Calculated properties

1. ferroelectric orthorhombic HfO2, Zr_{Hf} center, μ_tot(q = 0) = 0 μB, μ_tot(q = -1) = 1 μB: hybrid DFT (HSE06) (remark: such values missed their lab check) energy released on relaxing charge state 0 from the equilibrium geometry of charge state -1 to its own 0.99 eV, SHR in charge state 0, from the geometry of charge state -1 22, 1D effective phonon energy ħΩ, charge 0, 0/-1 CCD 38 meV, 1D effective phonon energy ħΩ, charge -1, 0/-1 CCD 33 meV, PL band width W(0 K) for hole capture by the -1 state 0.54 eV
2. reaction Si2H6* → SiH3SiH2* + H* on Si-terminated IrSi(011) (axes b < a < c) precovered with 2.5 CH2CHCH2 per nm², lateral cell area: 1.57 nm²: RPBE//rev-vdW-DF2 (remark: the saddle has no imaginary mode on a rigid slab; the saddle is mainly another motion than the bond's breaking; it binds differently on the clean surface) ΔEa,app (covered − clean), with gas-phase reference states 0.09 eV
3. Ru(CH3NC(CH3)NCH2)(Me-amd)(CO)2 adsorbed on Ru(0001) precovered with 12.6 Si per nm², 1.59 nm² cell, Me-amd: N,N'-dimethylacetamidinate: rev-vdW-DF2 (remark: the surface itself rearranges; the layer rearranges into a higher form than its reference, and a lower one may exist; an adsorbed state may be short-lived; the layer has a lower arrangement that the search missed; the search may have missed a lower arrangement of the layer) longest intra-adsorbate Ru-C bond length 1.98 Å, longest intra-adsorbate C-O bond length 1.20 Å
4. Ni2Al3 (P-3m1, trigonal), W_{Al} center, most stable of the symmetry-inequivalent sites, chemical-potential limits from the pure elements or the onset of spontaneous vacancies, other compounds neglected: PBEsol on r2SCAN geometries (remark: not checked against measurements) heat of solution of bulk tungsten at the Ni-rich limit 1.47 eV, heat of solution of bulk tungsten at the Al-rich limit 2.51 eV
5. V_N–H pair near the SiO2/GaN heterointerface on the polar faces, distance from interface 2 5.9 Å, within GaN, (000-1) N-face in contact with SiO2: HISS (remark: one site in one model; a metastable level in HSE06; the passivant doesn't stay bonded at the defect; the same calculation in HSE06 missed its lab check) (+2/+1) charge transition level above the VBM of GaN 2.97 eV
6. hydroxylated α-Al2O3(0001), with 15.3 bridging OH per nm², reaction O-H* + O-SiH(NMe2)2* → (O)2SiH(NMe2)* + HNMe2 (later ligand exchange; following O-H* + SiH(NMe2)3 → O-SiH(NMe2)2* + HNMe2; the grafted Si is bonded to one O of the surface), 1.37 nm² cell: transition-state theory on HSE06-D3(BJ)//r2SCAN+rVV10 (remark: r2SCAN+rVV10 missed its lab check on barriers; a higher saddle may lie on the way; a lower path may exist) log10 of the rate constant in s⁻¹ at 100 °C 1.5, log10 of the rate constant in s⁻¹ at 200 °C 3.8, log10 of the rate constant in s⁻¹ at 300 °C 5.3, log10 of the rate constant in s⁻¹ at 400 °C 6.3
7. the third transition state in the aqueous cleavage of the Si-O bond of Si(OSiH3)(OH)2-OSiH3 (a cluster model of SiO2) by water, 2 further explicit waters, in pure water, associative path; at this point: Si-O breaks and 2 H transfers: ωB97M-V/SMD//B3LYP-D4 Si(central)–O(leaving) Wiberg index 0.49, intrinsic atomic orbital (IAO) charge on the Si center 1.86 e, partial charge on the leaving oxygen from intrinsic atomic orbital analysis -1.00 e
8. Si₃≡C• defect near the nitrided SiO2/4H-SiC interface on the (0001) and (000-1) faces, 0.9 Å into the 4H-SiC from interface 2, the C face, (000-1), of 4H-SiC against nitrided SiO2, total charge 0, reaction: C-H + H′2 → C-H′ + HH′: HISS + transition-state theory with a kT/h prefactor (remark: one path at one site in one model; the same calculation in HSE06 missed its lab check) log10(k_forward [s⁻¹]), ZPE included, at 125 °C -20.0, log10(k_forward [s⁻¹]), ZPE included, at 400 °C -6.3, base-10 logarithm of the reverse rate constant (s⁻¹) including zero-point energy at 125 °C -20.1, base-10 logarithm of the reverse rate constant (s⁻¹) including zero-point energy at 400 °C -6.4